Formula & Space group & System & Functional & ΔE$_f$ [eV] \\
\hline
InCoSb & F$\bar{4}$3m, #216 & neutral In self-interstitial (In$_\text{i}$), 24-atom supercell, referenced to the pure elements & PET-OMat-S (machine-learned potential) & 2.6 \\